Y-Ir-Pt-Zn compound Y3IrPt2Zn3 in P-62m, no. 189 | DFT (r2SCAN) | Bader volume averaged over Y sites: 14.9 Å^3 | Bader volume averaged over Ir sites: 25.2 Å^3 | Bader volume averaged over Pt sites: 28.4 Å^3 | Bader volume averaged over Zn sites: 15.9 Å^3
gallium bromide (GaBr3) in P21/c, no. 14 | r²SCAN+rVV10 | Bader volume averaged over Ga sites: 13.2 Å^3 | Bader volume averaged over Br sites: 37.7 Å^3